Calculated properties

Formula & Symmetry & Case & Theory & Remark & Density of electronic states g(E) within roughly 0.4 eV on either side of the Fermi level [states/eV per atom] \\
\hline
Sr2CuSi & R3m & neutral Si vacancy, 28-atom cell & OFR2 & - & 0.678 \\
SrCo3B2 & P6/mmm & neutral Co vacancy, 36-atom cell & HISS & - & 0.113 \\
Hf8CN5 & Cm & - & HSE06 hybrid DFT & - & 0.386 \\
trigonal RuRh4Pt7 & P-3m1, No. 164 & - & DFT-LDA & - & 1.455 \\
rhombohedral ScCu9Ga2 & R-3m, No. 166 & In incorporated on the Ga sublattice (In_{Ga}), 1 of 8 replaced & HSE06 hybrid DFT & - & 0.395 \\
orthorhombic SrMg2Sn2 & Cmme, No. 67 & Pb incorporated on the Sn sublattice (Pb_{Sn}) (4-fold site), 1 of 12 replaced & r2SCAN meta-GGA & - & 0.190 \\
orthorhombic CoPtNi2SiGe & Imm2, No. 44 & - & HSE06 hybrid DFT & - & 0.424 \\
cubic ZrTa2 & Fd-3m, No. 227 & neutral H interstitial defect (H_{i}), supercell size: 24 atoms & N12 & - & 1.641 \\
tetragonal Mg2NbIn & P4/mmm, No. 123 & Zn incorporated on the In sublattice (Zn_{In}), 1 of 8 replaced & r2SCAN meta-GGA & - & 0.375 \\
tetragonal RuPtAl2 & P4/mmm, No. 123 & Au incorporated on the Pt sublattice (Au_{Pt}), 1 of 8 replaced & r2SCAN meta-GGA & - & 0.204 \\
HfSnS3Te & P3m1 & - & SCAN+rVV10 & doubtful & 0.236 \\
orthorhombic MoIrSi & Pnma, No. 62 & - & r2SCAN meta-GGA & - & 0.669 \\